Calculated properties

compound & symmetry & system & theory & remark & net magnetization [μB per atom] \\
\hline
Ba2PrRuO6 & I4/mmm & - & mBEEF & - & 0.35 \\
MnGeSe$_{4}$ & P2/m & alternating spin-up and spin-down (001) planes & HSE06 & - & 0.00 \\
MnTlAgTe$_{2}$ & F222 & at p = 1 GPa & r2SCAN & - & 0.00 \\
AgEuSeF & P4/nmm & - & PBEsol & - & 1.74 \\
RuNiPtTi & F-43m & - & optB88-vdW+SOC & - & 0.12 \\
FeCo5Ga4 & P4/mmm & +1.6% biaxial strain in the (100) plane & r2SCAN & - & 0.62 \\
Pb$_{3}$SnIn$_{2}$Fe$_{6}$ & Imm2 & at p = 6 GPa & r2SCAN+rVV10 & not the ground state & 1.13 \\
AlZnFe$_{2}$ & I4/mmm & spin-polarized, FM & PBEsol & - & 0.96 \\
Sr3Au2Fe2O5Se2 & I4/mmm & - & PBEsol+U & - & 0.71 \\
MnIn$_{3}$Mg$_{2}$S$_{8}$ & R$\bar{3}$m & at p = 0.5 GPa & r2SCAN & - & 0.29 \\
Ni$_{2}$FeB & Pnma & - & r2SCAN & - & 0.79 \\
Co$_{6}$NiTi & I4/mmm & - & WC & - & 1.04 \\
TiCoFe4 & F-43m & - & r2SCAN & doubtful & 1.75 \\
FePd4Ni4 & C2/m & +2% biaxial strain in the (100) plane & HSE06 & doubtful: the cells may be in different spin or electronic states, so their differences needn't come from the stated change & 0.89 \\
Fe$_{2}$TiScC & P4/mmm & lattice fixed to that of ScMnFe$_{2}$C & r2SCAN & - & 0.82 \\
Pd$_{4}$Pt$_{3}$Fe$_{8}$Mn & P4mm & - & HSE12s & - & 2.13 \\
GaFe$_{2}$La & P6$_{3}$/mmc & - & WC & - & 0.89 \\
NiFeAs & P$\bar{6}$2m & uud state & PBEsol & - & 0.14 \\
MnCo2Pb & Fm-3m & -0.75% uniaxial strain along [001] & PBEsol+SOC & - & 1.27 \\
Fe$_{3}$B$_{2}$ & P4/mbm & - & TASK & - & 1.45 \\
Pd9NiCu2 & P4/mmm & - & PBEsol & - & 0.11 \\
ZnMn$_{8}$Ta$_{3}$ & P3m1 & - & r2SCAN & - & 0.58 \\
Rh$_{2}$MnSeO$_{8}$ & P2/m & - & HSE06 & - & 0.25 \\
Co$_{6}$Ti$_{4}$ScMg & I4/mmm & - & optB88-vdW & - & 0.19 \\
Ir$_{2}$Au$_{3}$PtFe$_{2}$ & Pmmm & +1.6% equibiaxial strain in (010), other strain components zero & PBEsol & - & 1.06 \\
Co4Ni3Ga & I4/mmm & on the lattice of Pt4Ni3Ga & r2SCAN & - & 1.17 \\
CaRhCoP2 & I-4m2 & at 4 GPa & r2SCAN & - & 0.23 \\
ReBaF$_{6}$ & R$\bar{3}$m & - & AM05 & - & 0.38 \\
IrNi$_{7}$ & P4/mmm & - & HSE06 & - & 0.88 \\
TiV2CrN4 & P2/m & - & PBEsol & - & 0.29 \\
CrZr$_{4}$N$_{5}$ & R$\bar{3}$m & +1.2% [0001] uniaxial strain & TASK & - & 0.23 \\
Ru$_{3}$MnSc$_{2}$ & P$\bar{3}$m1 & - & rVV10+SOC & - & 0.38 \\